DFT results

In6S7(10-2) (#11), In-terminated, with 2 S beneath, from the bulk band edges; HSE06 hybrid DFT; electron affinity 4.42 eV
LaAlO3 (R-3c), Zn migration by the interstitial mechanism, rhombohedral, charge +2; r2SCAN meta-GGA; migration barrier (in all three dimensions) 1.01 eV